Calculated properties

Q: What does PET-MAD-S 1.6 (machine-learned potential) give for C1 Hf1 N1 Ti1 (P4/mmm)?
A: The elastic modulus C<sub>44</sub> is 144.6 GPa.

Task: estimate the SevenNet-l3i5 (machine-learned potential) result for Ge2 Si1 Sn3 (P3m1).
Answer: elastic modulus C<sub>44</sub> 14.82 GPa, Voigt-Reuss-Hill Poisson ratio ν<sub>VRH</sub> 0.364, Vickers hardness H<sub>V</sub> from an empirical formula 2.486 GPa, longitudinal wave velocity of the polycrystalline aggregate 3.890 km/s, transverse elastic wave velocity in the polycrystal 1.798 km/s and Debye temperature from elastic wave velocities 196.8 K

Q: What does PET-OMat-S (machine-learned potential) give for ordered FeSn<sub>0.5</sub>Ge<sub>0.5</sub> (P-6m2)?
A: The elastic modulus C<sub>44</sub> is 48.41 GPa.

Q: What does PBE+D3(BJ) give for Nb2W2S5Se3 (P3m1)?
A: The elastic modulus C<sub>44</sub> is 11.77 GPa.

Task: estimate the PET-OMat-S (machine-learned potential) result for Co6 Ir1 (R-3).
Answer: elastic modulus C<sub>44</sub> 78.84 GPa, Voigt-Reuss-Hill Poisson ratio ν<sub>VRH</sub> 0.257, longitudinal wave velocity of the polycrystalline aggregate 5.028 km/s, transverse elastic wave velocity in the polycrystal 2.874 km/s and Debye temperature from elastic wave velocities 421.4 K

Task: estimate the DFT-PBE result for C1 Hg1 O1 Sn1 (R3m).
Answer: elastic modulus C<sub>44</sub> 36.05 GPa, Voigt-Reuss-Hill Poisson ratio ν<sub>VRH</sub> 0.299, longitudinal wave velocity of the polycrystalline aggregate 4.349 km/s, transverse elastic wave velocity in the polycrystal 2.330 km/s and Debye temperature from elastic wave velocities 300.2 K

Task: estimate the PET-OMAD-S+D3(BJ) (machine-learned potential) result for Ga1 In1 Se1 Te1 (R3m).
Answer: elastic modulus C<sub>44</sub> 16.18 GPa and Voigt-Reuss-Hill Poisson ratio ν<sub>VRH</sub> 0.257

Q: What does SevenNet-l3i5 (machine-learned potential) give for Cs2 I6 Pb1 Sn1 (P4/mmm)?
A: The elastic modulus C<sub>44</sub> is 3.08 GPa and the max. Γ phonon freq. (computed cell) is 114.6 cm⁻¹.

Q: What does DFT-PBE give for VCoSi (F-43m)?
A: The elastic modulus C<sub>44</sub> is 112.5 GPa.

Task: estimate the MACE-MPA-0 (machine-learned potential) result for Al1 As1 Ga1 Sb1 (P3m1).
Answer: elastic modulus C<sub>44</sub> 24.59 GPa

Task: estimate the PET-OMAD-S (machine-learned potential) result for Cd3 Mg2 S1 Se5 Zn1 (P3m1).
Answer: elastic modulus C<sub>44</sub> 11.94 GPa, max. Γ phonon freq. (computed cell) 306.8 cm⁻¹ and mixing energy relative to Mg<sub>2</sub>Zn<sub>4</sub>SSe<sub>5</sub> and Mg<sub>2</sub>Cd<sub>4</sub>SSe<sub>5</sub> in the P3m1 structure 18.36 meV per atom

Task: estimate the MACE-MPA-0 (machine-learned potential) result for TaNbN2 (P-3m1).
Answer: elastic modulus C<sub>44</sub> 143.9 GPa

Q: What does DFT-PBE give for Ge1 N2 Zn1 (R3m)?
A: The elastic modulus C<sub>44</sub> is 67.84 GPa.

Q: What does MACE-MPA-0 (machine-learned potential) give for Ag5 Co2 Pd2 Sn3 (P3m1)?
A: The elastic modulus C<sub>44</sub> is 14.93 GPa and the max. Γ phonon freq. (computed cell) is 192.6 cm⁻¹.

Task: estimate the SevenNet-l3i5 (machine-learned potential) result for Ag9 Au1 In2 (P4/mmm).
Answer: elastic modulus C<sub>44</sub> 11.73 GPa and Voigt-Reuss-Hill Poisson ratio ν<sub>VRH</sub> 0.435

Q: What does PET-OMat-S (machine-learned potential) give for In2Al3As4Sb (R3m)?
A: The elastic modulus C<sub>44</sub> is 26.55 GPa.

Q: What does PET-OMAD-S (machine-learned potential) give for Ge1 Pt2 (I4/mmm)?
A: The elastic modulus C<sub>44</sub> is 54.19 GPa, the Voigt-Reuss-Hill Poisson ratio ν<sub>VRH</sub> is 0.370, the longitudinal wave velocity of the polycrystalline aggregate is 4.078 km/s, the transverse elastic wave velocity in the polycrystal is 1.850 km/s and the Debye temperature from elastic wave velocities is 244.3 K.

Q: What does SevenNet-0 (machine-learned potential) give for Cd1 Mg5 Se6 (P3m1)?
A: The elastic modulus C<sub>44</sub> is 16.51 GPa.

Q: What does PET-OMat-S (machine-learned potential) give for Cd1 Mg1 S5 Zn3 (R3m)?
A: The elastic modulus C<sub>44</sub> is 22.05 GPa.

Task: estimate the MACE-MPA-0+D3(BJ) (machine-learned potential) result for In1 O3 Sc1 (R32).
Answer: elastic modulus C<sub>44</sub> 70.76 GPa, Voigt-Reuss-Hill Poisson ratio ν<sub>VRH</sub> 0.316, longitudinal wave velocity of the polycrystalline aggregate 6.832 km/s, transverse elastic wave velocity in the polycrystal 3.545 km/s and Debye temperature from elastic wave velocities 510.2 K

Q: What does PET-OMAD-S (machine-learned potential) give for C1 Mo2 N3 Ta2 (P3m1)?
A: The elastic modulus C<sub>44</sub> is 205.1 GPa and the Voigt-Reuss-Hill Poisson ratio ν<sub>VRH</sub> is 0.256.

Q: What does SevenNet-l3i5 (machine-learned potential) give for HfSiC2 (R3m) (remark: doubtful: the cell is unstable against strain in DFT)?
A: The elastic modulus C<sub>44</sub> is 35.90 GPa, the Voigt-Reuss-Hill Poisson ratio ν<sub>VRH</sub> is 0.339, the longitudinal wave velocity of the polycrystalline aggregate is 5.909 km/s, the transverse elastic wave velocity in the polycrystal is 2.915 km/s and the Debye temperature from elastic wave velocities is 408.4 K.

Q: What does DFT (LDA) give for Ge2Sb2Se5 (P-3m1)?
A: The elastic modulus C<sub>44</sub> is 42.15 GPa and the Voigt-Reuss-Hill Poisson ratio ν<sub>VRH</sub> is 0.220.

Q: What does PET-OMat-S (machine-learned potential) give for Ag2 Ni1 Sn1 (P4/nmm)?
A: The elastic modulus C<sub>44</sub> is 35.79 GPa.